Calculated properties

compound  system  functional  remark  reactive chemisorption energy, gas-phase reference (negative = exothermic) [eV]
MoF₆ on an initially clean TiO₂(101) surface, anatase polymorph  coverage 0.86 per nm², reacted: split into MoF5 (on O and Ti) and F (on Ti), 1 Mo-F bond opened  r2SCAN+rVV10  not checked against measurements; other products may be lower  -2.15
RuO₄ on a clean silicon (100) surface, p(2×2) reconstruction with asymmetric (buckled) dimers  coverage 0.85 per nm², reacted: 4 of its O on 1 Si, inserted into a surface bond, and in the surface 1 Si-Si bond opened  r2SCAN+rVV10  this method missed its lab check  -8.33
H2O adsorbed on GaAs(110), with one OH on each top Ga and one H on each top As  coverage 0.74 per nm², reacted: split into OH2 (with H from the surface, unbound) and H (on O), 1 O-H bond opened  RPBE-D3//r2SCAN+rVV10  not checked against measurements; the surface is metastable, as it has a lower form; other products may be lower  -0.90
OH adsorbate on 4H-SiC(0001) with a complete Si–H termination layer  coverage 1.02 per nm², reacted: OH2 (with H from the surface, unbound)  r2SCAN+rVV10  not checked against measurements; other products may be lower  -1.48